Simulation summary

TiW2Co (space group Fm-3m), (210) surface | PBEsol | surface energy 2.81 J/m²
Ni5Ca6LiN6(100) surface (space group Pmmm) | r2SCAN | surface energy 1.05 J/m²
Gd2SiO5 (space group P21/c), (10-1) surface | r2SCAN | surface energy 0.87 J/m²
MnLaGe(103) surface (space group P4/nmm) | r2SCAN (remark: perhaps lowered by a distortion) | surface energy 1.13 J/m²
Al2CO (aluminum monoxycarbide) (space group R-3m), (01-15) surface | r2SCAN | surface energy 1.75 J/m²
Ca3Si4(12-31) surface (space group P6_3/m) | r2SCAN (remark: may be polar) | surface energy 1.02 J/m²
LiV3Se4 (space group P-43m), (311) surface | r2SCAN | surface energy 0.51 J/m²
Mn4GaGe (space group P-6m2), (11-20) surface | r2SCAN | surface energy 1.27 J/m²
Ca2NiRh5B2 (space group P4/mbm), (111) surface | PBEsol | surface energy 1.83 J/m²
ordered FrNdMg0.5Cd0.5Po3(10-1) surface (space group P2_1/m) | r2SCAN+rVV10 | surface energy 0.35 J/m²
ordered Ba0.5Sr0.5CaSi(021) surface (space group Pmn2_1) | r2SCAN | surface energy 0.72 J/m²
chalcopyrite ZnGeSb2(112) surface (space group I-42d) | r2SCAN (remark: may be polar) | surface energy 0.60 J/m²
Th4NiBC2 (space group Amm2), (001) surface, no spin | r2SCAN | surface energy 0.89 J/m²
grossular (Al2Ca3Si3O12), (110) surface, another cut | r2SCAN (remark: may be polar) | surface energy 2.28 J/m²
BiPO4 (bismuth phosphate) (space group I4_1/a), (114) surface | r2SCAN (remark: perhaps lowered by a distortion) | surface energy 0.65 J/m²
GaV2Nb(212) surface (space group P4_2/mmc) | r2SCAN | surface energy 2.22 J/m²